First-principles data

Q: What does AFQMC on cohesion (against r2SCAN+rVV10) give for CaI4Li2 (Cmmm, #65)?
A: The ΔE_coh (AFQMC − DFT) is 0.00 eV atom⁻¹.

Q: What does AFQMC on cohesion (against r2SCAN+rVV10) give for Ag2BaS2 (P-3m1, #164)?
A: The ΔE_coh (AFQMC − DFT) is -0.26 eV atom⁻¹.

Task: estimate the AFQMC on cohesion (against r2SCAN) result for CsAlS2 (C2/c).
Answer: ΔE_coh (AFQMC − DFT) 0.08 eV atom⁻¹

Task: estimate the AFQMC on cohesion (against r2SCAN) result for Al2As2BaO7 (R32, #155).
Answer: ΔE_coh (AFQMC − DFT) -0.01 eV atom⁻¹